Simulation summary

* monoclinic CsTlSiS3 (C2/m, #12): r2SCAN+rVV10 splitting between the lowest and next conduction bands at the conduction band minimum 1.13 eV, minimum splitting between the top two valence bands near the VBM 0.14 eV, mh* along the lightest direction 0.76 m_e, hole effective mass in the heaviest direction 5.06 m_e, depth of the highest opposite-spin valence state below the valence band maximum 0.00 eV, VB1–VB2 splitting at the VBM 0.31 eV